Calculated properties

LaBi2AlO6 [R3], neutral point defect La_{Bi} (site 1 of 2), supercell of 30 atoms | DFT-r2SCAN | mean outward shift of the defect site's first shell of neighbours 0.012 Å | largest shift of a host atom 0.189 Å
CdHgZnS3 [Pmm2], neutral H interstitial, 24-atom cell, from the pure elements | DFT-r2SCAN | formation energy 1.61 eV
alpha-aluminum(III) oxide [R$\bar{3}$c], platinum atom occupying an aluminum lattice site (Pt$_\text{Al}$), 1 in 16 | DFT-PBEsol | substitution energy 9.05 eV
Cs3Ag3As2 [R-3m] | DFT-r2SCAN | volume 33.4 Å³/atom
hexagonal niobium(IV) sulfide [P$\bar{6}$m2], two-dimensional structure, 1 layer | r2SCAN+D3(BJ) | work function 6.23 eV
hexagonal Hf$_5$In(10$\bar{1}$0) slab [P$\bar{6}$2m], 4.7 Å film | BEEF-vdW | density of states within about 0.2 eV of the Fermi level 1.830 states/eV per atom
tetragonal MnPt$_2$Sc [I4/mmm] | r2SCAN+rVV10 | density of states within about 0.2 eV of the Fermi level 0.331 states/eV per atom | mean Fermi velocity 6.322 10⁵ m/s | spin polarisation near the Fermi level -19.78 % | largest spin moment on one atom 4.232 μB
B2S2O9, neutral O vacancy (site 5 of 5) in a sheet, 52-atom cell | DFT-HSE06 | calculated widest gap near the Fermi level 7.747 eV | calculated gap between filled and empty levels 7.747 eV
orthorhombic dipotassium tritelluride [Pnma], cesium atom occupying a potassium lattice site (Cs$_\text{K}$), 1 in 24 | DFT (LDA) (remark: doubtful: it includes the strain energy of another functional's geometry) | substitution energy 0.03 eV
orthorhombic AlRu$_6$Ti$_5$ [Immm], neutral hydrogen at an interstitial site (H$_\text{i}$), 24-atom cell, from the pure elements | DFT-HSE06 (remark: doubtful: it includes the strain energy of another functional's geometry) | formation energy 0.00 eV
monoclinic PtSe$_8$Sn$_2$Ti [P2/m], neutral antisite platinum on the selenium sublattice (Pt$_\text{Se}$) (next to 2 Sn and 1 Ti), 24-atom cell | r2SCAN+rVV10 | density of states within about 0.4 eV of the Fermi level 0.156 states/eV per atom
hexagonal Ge$_3$Sc$_5$ [P6$_3$/mcm], sodium atom occupying a germanium lattice site (Na$_\text{Ge}$), 1 in 12 | DFT-r2SCAN | substitution energy 4.67 eV
tetragonal Al$_2$SSi [I$\bar{4}$2d] | PET-OMat-S (machine-learned potential) | bulk modulus 65 GPa
tetragonal AlIn$_4$P$_3$Sb$_2$ [I$\bar{4}$m2], tellurium atom occupying an antimony lattice site (Te$_\text{Sb}$), 1 in 6 | DFT-r2SCAN | lattice constant a 4.319 Å | lattice constant c 30.62 Å | mean distance from the doped site to its 4 nearest neighbours 2.826 Å | change in volume per atom 1.262 %
ZrNbSe2Te2 [P2/m] | rVV10 | density of states within about 0.4 eV of the Fermi level 0.578 states/eV per atom
orthorhombic Nb$_2$NiV [Ama2] | SevenNet-0 (machine-learned potential) | shear modulus (Hill average) 46.93 GPa | Young's modulus (Hill average) 130.2 GPa | highest zone-centre vibration of the computed cell 218.0 cm⁻¹ | energy of mixing from V3Ni and Nb3Ni in the Pm-3n structure 45.77 meV/atom | Poisson's ratio (Hill average) 0.387 | longitudinal speed of sound in a polycrystal 5.643 km/s
orthorhombic Al$_3$Ti$_4$ [Cmmm], silicon atom occupying an aluminum lattice site (Si$_\text{Al}$), 1 in 12 | DFT-r2SCAN | substitution energy -0.52 eV
cubic spinel zinc gallium oxide, niobium atom occupying a zinc lattice site (Nb$_\text{Zn}$), 1 in 4 | WC (remark: doubtful: the moment doesn't fit the electron count, so bands are partly filled on this k-mesh) | net spin moment of the cell 2.105 μB | largest spin moment on one atom 1.415 μB
Heusler InPd$_2$Sc | r2SCAN+SOC | density of states within about 0.2 eV of the Fermi level 0.471 states/eV per atom | mean Fermi velocity 6.723 10⁵ m/s
monoclinic barium bismuth oxyborate(110) slab [C2/m], 9.5 Å film | DFT-PBEsol | ionization potential 5.26 eV
orthorhombic FeMnNi$_4$Pd$_2$ [Pmm2] | DFT-r2SCAN | density of states within about 0.4 eV of the Fermi level 0.535 states/eV per atom | spin polarisation near the Fermi level -48.29 % | largest spin moment on one atom 3.788 μB
tetragonal HfSi$_3$Ta$_4$(101) slab [I4/mcm], 6.8 Å film | r2SCAN+SOC | density of states within about 0.2 eV of the Fermi level 0.587 states/eV per atom
monoclinic Cd$_3$Hg$_2$Se$_2$Te$_3$ [Cm] | DFT-r2SCAN | volume 32.8 Å³/atom
tetragonal Co$_3$CuPt$_4$(110) slab [P4/mmm], 7.6 Å film | DFT-PBEsol | work function 5.22 eV